{"compound": "Ba3SeTe2", "space_group": "P-6m2, #187", "method": "DFT (PBEsol)", "compression modulus [GPa]": 33}